{"formula": "CoSnH3", "sg": "Cmcm", "case": "+3% strain applied along the [001] axis", "xc": "PBE+D3(BJ)", "density of states within about 0.2 eV of the Fermi energy [states/eV per atom]": 0.394, "E_strained − E_unstrained [meV atom⁻¹]": 2.196, "uniaxial stress σ (positive in tension) [GPa]": 2.490}
{"formula": "TaWCrN3", "sg": "P3m1", "xc": "DFT (r2SCAN)", "density of states within about 0.2 eV of the Fermi energy [states/eV per atom]": 0.413, "highest spin moment of any atom [μ_B]": 2.063}
{"formula": "Ga2SeTe2", "case": "two-dimensional (2D) nanosheet", "xc": "DFT (LDA)", "density of states within about 0.2 eV of the Fermi energy [states/eV per atom]": 0.406}
{"formula": "Hf4ZnPbC2", "sg": "P-6m2", "xc": "DFT (PBE)", "density of states within about 0.2 eV of the Fermi energy [states/eV per atom]": 0.392}
{"formula": "PtSeTe", "sg": "P3m1", "case": "under biaxial strain of -3.6% in the (10-10) plane", "xc": "DFT (LDA)", "density of states within about 0.2 eV of the Fermi energy [states/eV per atom]": 0.349}
{"formula": "CoAl", "sg": "P63/mmc", "case": "same cell size and shape as CoCu", "xc": "DFT (PBE)", "density of states within about 0.2 eV of the Fermi energy [states/eV per atom]": 1.000, "avg. Fermi velocity vF [10⁵ m/s]": 3.305, "spin polarisation in the vicinity of the Fermi level [%]": -9.96, "highest spin moment of any atom [μ_B]": 0.089, "unscreened plasma energy averaged over polarisation directions [eV]": 5.758, "ħω_p,ab [eV]": 4.372}
{"formula": "TaSiC2", "sg": "R3m", "case": "-2.4% strain applied along the [1-100] axis", "xc": "DFT (LDA)", "density of states within about 0.2 eV of the Fermi energy [states/eV per atom]": 0.402, "avg. Fermi velocity vF [10⁵ m/s]": 3.623}
{"formula": "ScAgC2", "sg": "P4/nmm", "case": "at p = 4 GPa", "xc": "DFT (LDA)", "density of states within about 0.2 eV of the Fermi energy [states/eV per atom]": 0.202}
{"formula": "FeTi2S2Se2", "sg": "C2/m", "case": "at p = 5 GPa", "xc": "DFT (PBEsol)", "density of states within about 0.2 eV of the Fermi energy [states/eV per atom]": 0.506}
{"formula": "MnFeCo2Ni4", "sg": "Pmm2", "xc": "DFT (r2SCAN)", "density of states within about 0.2 eV of the Fermi energy [states/eV per atom]": 0.628, "spin polarisation in the vicinity of the Fermi level [%]": -52.53, "highest spin moment of any atom [μ_B]": 3.389}
{"formula": "Ta4NbN5", "sg": "P-6m2", "xc": "rSCAN", "density of states within about 0.2 eV of the Fermi energy [states/eV per atom]": 0.034}
{"formula": "rocksalt InTe", "case": "at p = 2 GPa", "xc": "DFT (LDA)", "density of states within about 0.2 eV of the Fermi energy [states/eV per atom]": 0.427}
{"formula": "In4O4SeTe", "sg": "C2/m", "xc": "DFT (PBE)", "density of states within about 0.2 eV of the Fermi energy [states/eV per atom]": 0.233}
{"formula": "FeNiB2", "sg": "Pmc21", "case": "ε = +1.6% along [010], all other strain components zero", "xc": "DFT (LDA)", "remark": "doubtful", "density of states within about 0.2 eV of the Fermi energy [states/eV per atom]": 0.245}
{"formula": "Na", "sg": "Im-3m", "xc": "DFT (r2SCAN)", "density of states within about 0.2 eV of the Fermi energy [states/eV per atom]": 0.442, "avg. Fermi velocity vF [10⁵ m/s]": 11.21}
{"formula": "PdNi2In3", "sg": "R3m", "case": "at p = 4 GPa", "xc": "DFT (r2SCAN)", "density of states within about 0.2 eV of the Fermi energy [states/eV per atom]": 0.512}